Within TPSS, rhombohedral GaAl2B2P5 [R3m] is found to have a directional harmonic mean hole mass ⟨1/m_h*⟩⁻¹ of 0.361 mₑ.
Within PBEsol, orthorhombic MgZnO2 [Pmc21] is found to have a formation energy from the elements of -2.1 eV atom⁻¹.